formula  case  functional  remark  length of the new O-Si bond in the product [Å]
a-SiO2 (4.1 OH/nm²)  reaction C2H6ClOSi* + H* → C2H7ClOSi at a full inhibitor layer of dichlorodimethylsilane (bound by SiMe2Cl2 + H* → SiC2H6Cl* + HCl; 2.8 per nm²), 1.45 nm² cell  r2SCAN+rVV10  one patch of a glass that a learned potential made; the slab has a lower form  1.66